| Crystal | Space group | Case | Functional | CQ(⁶⁹Ga) [MHz] | Spin density integrated over the atom's Voronoi cell [electrons] |
|---|---|---|---|---|---|
| beta-Ga2O3 | C2/m | Zn on Ga's site next to Zn on Ga's site, charge -1, spin 1/2, on the Ga site with 4 O at a mean 1.84 Å and the Ga site with 4 O at a mean 1.84 Å, about Cs symmetry, nucleus: Ga with 6 O at 1.95 to 2.02 Å, 3.46 Å from the atom with the most spin | DD-PBE0 on HSE06 geometries | -12.1 | -0.001 |
| wurtzite GaN | P6₃mc | Sn–vacancy complex (SnGa–VN), charge +1, spin 1/2, about C1 symmetry, nucleus: Ga with 4 N at 1.93 to 1.95 Å, 6.51 Å from the atom with the most spin | r2SCAN on HSE06 geometries | -5.17 | 0.007 |